Simulation summary

With PBEsol ΔSCF on r²SCAN+rVV10 geometries, we obtain for a C atom (in a molecule with no bond to the surface; bonded to 2 H, N and C; one of 8 alike) of intact adsorbed Hf(NEt2)4 on β-Si$_{3}$N$_{4}$(0001) surface with 6.0 NH$_{2}$ and 6.0 NH groups per nm² (0.67 nm⁻² coverage) (remark: its lab check passed, but had no case like this) a binding energy E$_{b}$ of the carbon 1s level with respect to the vacuum level of the surface without adsorbates (calibrated to one measured line) of 289.68 eV.
With r²SCAN ΔSCF on r²SCAN+rVV10 geometries, we obtain for a C atom (in C9H24N3Zr; bonded to 3 H and C; one of 3 alike) of the adsorbed product of the step O-H* + Zr(NEtMe)4 → O-Zr(NEtMe)3* + HNEtMe on surface-hydroxylated (0001) α-Al$_{2}$O$_{3}$ (areal density of bridging OH = 15.3 nm⁻²) (0.73 nm⁻² coverage) (remark: its lab check passed, but had no case like this; the product may have lower forms) a binding energy E$_{b}$ of the carbon 1s level with respect to the vacuum level of the surface without adsorbates (calibrated to one measured line) of 288.74 eV.
Calculations on a C atom (in C4H10Ga; bonded to 3 H and C; 1.4 Å above the adsorbate-free surface's top heavy atom) of the adsorbed product of the step O-H* + GaEt3 → O-GaEt2* + C2H6 on hydroxylated monoclinic HfO$_{2}$($\bar{1}$11) surface (2.3 terminal OH/nm², 2.3 bridging OH/nm²) (0.76 nm⁻² coverage) with PBEsol ΔSCF on r²SCAN+rVV10 geometries (remark: its lab check passed, but had no case like this; the product may have lower forms) yield a binding energy E$_{b}$ of the carbon 1s level with respect to the vacuum level of the surface without adsorbates (calibrated to one measured line) of 289.72 eV.
Calculations on a C atom (bonded to H and 2 C; one of 5 alike) of intact adsorbed aniline on bare β-Ga2O3(010) (coverage 0.73 per nm²) with r²SCAN ΔSCF on r²SCAN+rVV10 geometries (remark: its lab check passed, but had no case like this; the surface is metastable, as it has a lower form) yield a binding energy E$_{b}$ of the carbon 1s level with respect to the vacuum level of the surface without adsorbates (calibrated to one measured line) of 290.99 eV.
With HSE06 ΔSCF on r²SCAN+rVV10 geometries, we obtain for a C atom (bonded to 2 H, C and Al, and to Zr of the surface) of intact adsorbed AlEt3 on hydroxylated monoclinic ZrO$_{2}$($\bar{1}$11) surface (4.5 bridging OH/nm²) (0.75 nm⁻² coverage) (remark: its lab check passed, but had no case like this; a bond of the surface opens) a binding energy E$_{b}$ of the carbon 1s level with respect to the vacuum level of the surface without adsorbates (calibrated to one measured line) of 288.19 eV.
With HSE06 ΔSCF on r²SCAN+rVV10 geometries, we obtain for a C atom (in C12H31GaN3; bonded to 3 H and C; C-C 1.51 Å) of reacted Ga(NEt2)3 (turned into C12H31GaN3 (with H from the slab, on O)) on (101) face of alpha-cristobalite SiO$_{2}$ carrying 4.9 hydroxyls per square nanometre as single silanols (0.61 nm⁻² coverage) (remark: its lab check passed, but had no case like this; other products may be lower) a binding energy E$_{b}$ of the carbon 1s level with respect to the vacuum level of the surface without adsorbates (calibrated to one measured line) of 291.18 eV.
Calculations on a C atom (bonded to 3 H, and to Ti of the surface) of intact adsorbed CH3 on bare TiN (100) substrate (0.86 nm⁻² coverage) with RPBE ΔSCF on r²SCAN+rVV10 geometries (remark: its lab check passed, but had no case like this; the hole is probably overscreened in this small cell) yield a C 1s BE (vs. E$_{F}$, one-point calibration to experiment) of 283.17 eV.
Calculations on a C atom (bonded to 3 H and Al; one of 3 alike) of intact adsorbed AlMe3 on hydroxylated anatase TiO$_{2}$(001) at a terminal OH coverage of 4.7 nm⁻² (0.78 nm⁻² coverage) with HSE06 ΔSCF on r²SCAN+rVV10 geometries (remark: its lab check passed, but had no case like this; the real surface's full reconstruction is left out; at best metastable, as a reacted form is lower) yield a binding energy E$_{b}$ of the carbon 1s level with respect to the vacuum level of the surface without adsorbates (calibrated to one measured line) of 288.09 eV.
Calculations on a C atom (bonded to 3 H and N; C-N 1.45 Å; one of 6 alike) of intact adsorbed Sn(NMe2)4 on bare GaAs (110) substrate (0.74 nm⁻² coverage) with r²SCAN ΔSCF on r²SCAN+rVV10 geometries (remark: its lab check passed, but had no case like this; partly dissociated, with a bond stretched by over 18%) yield a binding energy E$_{b}$ of the carbon 1s level with respect to the vacuum level of the surface without adsorbates (calibrated to one measured line) of 290.83 eV.
Calculations on a C atom (bonded to F, and to 2 Si and 2 Ti of the surface) of intact adsorbed CF on pristine C54 TiSi$_{2}$(001) (0.64 nm⁻² coverage) with r²SCAN ΔSCF on r²SCAN+rVV10 geometries (remark: its lab check passed, but had no case like this; the thin slab distorts; the surface is metastable, as it has a lower form; at best metastable, as a reacted form is lower) yield a C 1s BE (vs. E$_{F}$, one-point calibration to experiment) of 284.73 eV.
Calculations on a C atom (bonded to O and 2 Co) of intact adsorbed dicobalt hexacarbonyl tert-butylacetylene on clean (100) surface of germanium with p(2×2) ordering of buckled dimers (0.78 nm⁻² coverage) with HSE06 ΔSCF on r²SCAN+rVV10 geometries (remark: its lab check passed, but had no case like this; partly dissociated, with a bond stretched by over 18%; less sure, as electrons probably drifted into a level that the hole pulls down) yield a binding energy E$_{b}$ of the carbon 1s level with respect to the vacuum level of the surface without adsorbates (calibrated to one measured line) of 291.75 eV.
Calculations on a C atom (bonded to 3 C and N; C-C 1.52 to 1.53 Å, C-N 1.55 Å) of intact adsorbed SiH2(NHtBu)2 on bare Si(100), with buckled dimers (p(2×2)) (coverage 0.42 per nm²) with r²SCAN ΔSCF on r²SCAN+rVV10 geometries (remark: its lab check passed, but had no case like this; at best metastable, as a reacted form is lower) yield a binding energy E$_{b}$ of the carbon 1s level with respect to the vacuum level of the surface without adsorbates (calibrated to one measured line) of 291.60 eV.
Calculations on a C atom (bonded to H, O and 2 C; one of 4 alike) of intact adsorbed Hf(OiPr)4 on adsorbate-free Mo(110) (0.65 nm⁻² coverage) with r²SCAN ΔSCF on r²SCAN+rVV10 geometries (remark: its lab check passed, but had no case like this) yield a C 1s BE (vs. E$_{F}$, one-point calibration to experiment) of 286.39 eV.
Calculations on a C atom (bonded to H and 2 C; one of 5 alike) of intact adsorbed aniline on bare zinc-blende ZnS(110) (0.82 nm⁻² coverage) with r²SCAN ΔSCF on r²SCAN+rVV10 geometries (remark: its lab check passed, but had no case like this) yield a binding energy E$_{b}$ of the carbon 1s level with respect to the vacuum level of the surface without adsorbates (calibrated to one measured line) of 290.14 eV.
With RPBE ΔSCF on r²SCAN+rVV10 geometries, we obtain for a C atom (in C5H5; bonded to H and 2 C, and to W of the surface; C-C 1.47 to 1.49 Å, C-surface W 2.13 Å; one of 2 alike) of the adsorbed product of the step CoCp2 → Co(C5H5)* + C5H5* on adsorbate-free W(110) (0.88 nm⁻² coverage) (remark: its lab check passed, but had no case like this; the product may have lower forms) a C 1s BE (vs. E$_{F}$, one-point calibration to experiment) of 283.71 eV.
With PBEsol ΔSCF on r²SCAN+rVV10 geometries, we obtain for a C atom (bonded to H, N and C; one of 2 alike) of intact adsorbed pyridine on hydroxylated wurtzite ZnO(0001) surface with 5.6 OH per nm² in bridge sites (0.92 nm⁻² coverage) (remark: the slab has an unscreened polarization field; the slab's own field lowers the top's lines by roughly 0.2 eV against the substrate's; a bond of the surface opens; less sure, as electrons probably drifted into a level that the hole pulls down) a binding energy E$_{b}$ of the carbon 1s level with respect to the vacuum level of the surface without adsorbates (calibrated to one measured line) of 289.78 eV.
Calculations on a C atom (bonded to O and 2 C) of intact adsorbed hexafluoroacetylacetone (enol) on amorphous Si2N2O with 1.7 NH2, 3.4 OH and 3.4 NH per nm² (coverage 0.85 per nm²) with HSE06 ΔSCF on r²SCAN+rVV10 geometries (remark: its lab check passed, but had no case like this; one small patch, and a learned potential made the glass; the surface is metastable, as it has a lower form; at best metastable, as a reacted form is lower) yield a binding energy E$_{b}$ of the carbon 1s level with respect to the vacuum level of the surface without adsorbates (calibrated to one measured line) of 292.23 eV.
Calculations on a C atom (bonded to H and 2 C, and to 2 Ta of the surface; one of 5 alike) of intact adsorbed aniline on bare Ta(110) (coverage 0.81 per nm²) with PBEsol ΔSCF on r²SCAN+rVV10 geometries (remark: its lab check passed, but had no case like this) yield a C 1s BE (vs. E$_{F}$, one-point calibration to experiment) of 285.25 eV.
With PBEsol ΔSCF on r²SCAN+rVV10 geometries, we obtain for a C atom (in C2H5Ga; bonded to 2 H, C and Ga) of the adsorbed product of the step O-H* + O-GaEt2* → (O)2GaEt* + C2H6 (earlier: GaEt3 binds at O-H and loses Et as C2H6) on hydroxylated rutile SnO2(110), with 4.7 terminal OH and 4.7 bridging OH per nm² (coverage 0.78 per nm²) (remark: its lab check passed, but had no case like this; the product may have lower forms) a binding energy E$_{b}$ of the carbon 1s level with respect to the vacuum level of the surface without adsorbates (calibrated to one measured line) of 289.20 eV.
Calculations on a C atom (in CH3; bonded to 3 H, and to Pd of the surface; one of 2 alike) of reacted GaMe3 (split into CH3Ga (on Pd) and 2 × CH3 (on Pd)) on adsorbate-free Pd(111) (0.95 nm⁻² coverage) with PBEsol ΔSCF on r²SCAN+rVV10 geometries (remark: its lab check passed, but had no case like this; other products may be lower) yield a C 1s BE (vs. E$_{F}$, one-point calibration to experiment) of 282.92 eV.
Calculations on a C atom (bonded to H, 2 C and Co, and to Rh of the surface) of intact adsorbed CoCp2 on adsorbate-free Rh(111) (1.01 nm⁻² coverage) with PBEsol ΔSCF on r²SCAN+rVV10 geometries (remark: its lab check passed, but had no case like this; partly dissociated, with a bond stretched by over 18%; includes a rearrangement of the slab) yield a C 1s BE (vs. E$_{F}$, one-point calibration to experiment) of 284.48 eV.
Calculations on a C atom (in C8H26HfN4; bonded to 3 H and N; C-N 1.45 Å; one of 7 alike) of reacted Hf(NMe2)4 (turned into C8H26HfN4 (with H2 from the slab, on O)) on amorphous Ta$_{2}$O$_{5}$ surface with OH at an areal density of 4.7 nm⁻² (0.79 nm⁻² coverage) with HSE06 ΔSCF on r²SCAN+rVV10 geometries (remark: its lab check passed, but had no case like this; one small patch, and a learned potential made the glass; the surface is metastable, as it has a lower form; other products may be lower) yield a binding energy E$_{b}$ of the carbon 1s level with respect to the vacuum level of the surface without adsorbates (calibrated to one measured line) of 290.88 eV.
With RPBE ΔSCF on r²SCAN+rVV10 geometries, we obtain for a C atom (bonded to H, 2 C and Hf; one of 6 alike) of intact adsorbed HfCp2Me2 on adsorbate-free Ru(0001) (0.99 nm⁻² coverage) (remark: its lab check passed, but had no case like this; partly dissociated, with a bond stretched by over 18%) a C 1s BE (vs. E$_{F}$, one-point calibration to experiment) of 284.50 eV.
Calculations on a C atom (in C8H19N2Ta; bonded to N and 3 C) of the adsorbed product of the step O-H* + O-Ta(NtBu)(NEt2)2* → (O)2Ta(NtBu)(NEt2)* + HNEt2 (earlier: Ta(NtBu)(NEt2)3 binds at O-H and loses NEt2 as HNEt2) on amorphous InGaZnO$_{4}$ surface with OH at an areal density of 6.9 nm⁻² (0.86 nm⁻² coverage) with r²SCAN ΔSCF on r²SCAN+rVV10 geometries (remark: its lab check passed, but had no case like this; one small patch, and a learned potential made the glass; the surface is metastable, as it has a lower form; the product may have lower forms) yield a binding energy E$_{b}$ of the carbon 1s level with respect to the vacuum level of the surface without adsorbates (calibrated to one measured line) of 290.05 eV.